rock-salt yttrium nitride, uniaxial [001] strain of +1.5%, laterally clamped / GW (G₀W₀@HSE06) / calculated band gap: 1.1 eV [measured: unstrained YN (Fm-3m): band gap = 1.5 eV]
La4Zn2Mg (R-3m) / hybrid DFT (HSE06) / calculated band gap: 0.0 eV
rhombohedral RaSnCl6 (No. 148) / DFT (PBEsol) / calculated band gap: 2.6 eV
rhombohedral AgI3 (No. 166), under 1.5 GPa / hybrid DFT (HSE06) / calculated band gap: 0.9 eV